DFT results

| Formula | System | Theory | Remark | Result |
|---|---|---|---|---|
| (001)-oriented monoclinic HfO2 with an aminated surface of 3.8 NH2 bridges and 3.8 OH bridges per nm² | reaction MoOCl4 → MoOCl3* + Cl*, 1.06 nm² supercell | optB88-vdW//r2SCAN+rVV10 | r2SCAN+rVV10 missed its lab check on barriers; the saddle may be that of another motion; the slab has a lower form | activation barrier (from the adsorbed state) 0.06 eV; transition-state energy (relative to the separated reactants) -1.09 eV |
| bare (100) face of TiN | reaction WOCl4 → WOCl3* + Cl* at a full inhibitor layer of butanethiol (bound by BuSH → C4H9S* + ½ H2; 5.6 per nm²), less one molecule per cell,, lateral cell area 1.78 nm², under 10 Pa of gas | transition-state theory on optB88-vdW//r2SCAN+rVV10 | not checked against measurements; other bonds change too; the adsorbed precursor is ionized, so this holds only at about one per cell; the inhibitors move aside, over an unknown barrier; the reference layer relaxed to a lower form; the top may be a constrained point on the way into the layer; with estimated vibrations | log10 of the rate constant of the reaction from the adsorbed state in s⁻¹ (400 °C) 3.9 |
| amorphous SiO2 surface with an OH density of 4.1 nm⁻² | reaction O-[C3H9Si]* + Ru(EtCp)(NC4H4) → O-Ru(NC4H4)* + [C3H9Si]EtCp (Ru(EtCp)(NC4H4) = (ethylcyclopentadienyl)(pyrrolyl)ruthenium) at a full inhibitor layer of (dimethylamino)trimethylsilane (bound by SiMe3(NMe2) + H* → SiC3H9* + C2H7N; 2.8 per nm²), 1.45 nm² supercell | r2SCAN+rVV10 | not checked against measurements; from a constrained structure, not a true saddle; one patch of a glass that a learned potential made; the slab has a lower form | transition-state energy (relative to the separated reactants) 3.90 eV; activation barrier (from the adsorbed state) 4.52 eV |
| β-Si3N4(0001) with 6.0 OH and 6.0 NH per nm², carrying the product of O-H* + Ru(PhEt)(Et-chd) → O-Ru(PhEt)(Et-chd·H)* | reaction Ru(PhEt)(Et-chd·H)* + H2 → Ru(Et-chd·H)(H2)* + PhEt (with further changes of bonds), 1.50 nm² cell | optB88-vdW//r2SCAN+rVV10 | not checked against measurements; a lower path may exist; from a constrained structure, not a true saddle; the ligand could probably leave far faster unaided; the slab has a lower form | activation barrier (from the adsorbed state) 0.88 eV; transition-state energy (relative to the separated reactants) 0.75 eV |